gallium zinc oxide (amorphous, 1 Ga per 1 Zn), O atom (neighbours Ga at 1.81 Å (which has 4 O), Zn at 1.89 Å (4 O), Ga at 1.90 Å (3 O); 2.96 Å from the defect) at an O vacancy (charge 0; the missing O was bonded to 1 Ga and 2 Zn; nearest metals Ga at 1.5 Å, Zn at 1.8 Å, Zn at 2.1 Å, Ga at 2.8 Å and Ga at 3.3 Å), broadened by 1 eV, energy scale aligned to the experimental peak of ZnO
functional: r2SCAN with half a core hole
remark: such values missed their lab check; a learned potential made the glass
onset of the O K-edge absorption (where the cross-section reaches 0.25 Mb): 532.06 eV
centroid of the O K-edge absorption (over 528 to 548 eV): 539.16 eV
peak energy of the O K-edge absorption (1st of 3 peaks): 535.8 eV
peak energy of the O K-edge absorption (2nd of 3 peaks): 539.0 eV
peak energy of the O K-edge absorption (3rd of 3 peaks): 546.2 eV

amorphous InGaZnO4 of low density (4.75 g/cm³), O atom (neighbours Zn at 1.82 Å (which has 3 O), In at 2.07 Å (6 O), In at 2.12 Å (5 O)), defect-free, quenched sample 7, 1 eV broadening, energy scale calibrated to ZnO's measured peak
functional: r2SCAN with half a core hole
remark: such values missed their lab check; a learned potential made the glass
onset of the O K-edge absorption (where the cross-section reaches 0.25 Mb): 530.94 eV
centroid of the O K-edge absorption (over 528 to 548 eV): 538.79 eV
peak energy of the O K-edge absorption (1st of 3 peaks): 533.5 eV
peak energy of the O K-edge absorption (2nd of 3 peaks): 536.3 eV
peak energy of the O K-edge absorption (3rd of 3 peaks): 541.7 eV

indium gallium oxide (amorphous, 1 In per 2 Ga), O atom (neighbours Ga at 1.84 Å (which has 4 O), Ga at 1.87 Å (4 O), Ga at 1.88 Å (4 O)), sample 1, generated by quenching, no defect introduced, smeared by 1 eV, energy axis anchored to the peak position measured for ZnO
functional: LAK with a full core hole on r2SCAN geometries
remark: such values missed their lab check; a learned potential made the glass
onset of the O K-edge absorption (where the cross-section reaches 0.25 Mb): 533.23 eV
centroid of the O K-edge absorption (over 528 to 548 eV): 539.07 eV
peak energy of the O K-edge absorption (1st of 3 peaks): 535.0 eV
peak energy of the O K-edge absorption (2nd of 3 peaks): 537.3 eV
peak energy of the O K-edge absorption (3rd of 3 peaks): 544.2 eV

amorphous In-Ga-Zn oxide (In:Ga:Zn = 5:1:6), O atom (neighbours Zn at 2.00 Å (which has 4 O), Zn at 2.03 Å (4 O), In at 2.18 Å (6 O), In at 2.40 Å (6 O)), defect-free, quenched sample 6, 1 eV broadening, energy scale calibrated to ZnO's measured peak
functional: r2SCAN with a full core hole
remark: such values missed their lab check; a learned potential made the glass
onset of the O K-edge absorption (where the cross-section reaches 0.25 Mb): 531.61 eV
centroid of the O K-edge absorption (over 528 to 548 eV): 538.05 eV
peak energy of the O K-edge absorption (1st of 3 peaks): 533.5 eV
peak energy of the O K-edge absorption (2nd of 3 peaks): 537.3 eV
peak energy of the O K-edge absorption (3rd of 3 peaks): 545.3 eV